[r²SCAN+rVV10] a 6-atom Ir cluster on fluorinated α-Al2O3(0001), with 15.3 bridging F per nm², lowest flat-lying form (remark: the program warned about an electronic state; the flat form isn't level): min. d(Ir–Ir), intracluster = 2.30 Å, d_min(F_surf) = 3.23 Å, sum of the Bader charges of the cluster atoms = 0.10 e, μ_spin(cluster), Hirshfeld = 2.2 Bohr magnetons, cluster/support interaction energy with the isolated cluster kept at its adsorbed geometry (positive for attraction) = 0.73 eV